Calculated properties

| Formula | Symmetry | Theory | Maximum plasma frequency [eV] | Ratio of the highest to the intermediate plasma energy ħω_p |
|---|---|---|---|---|
| monoclinic Y4CI5 | C2/m, #12 | r2SCAN+rVV10 | 2.54 | 2.3 |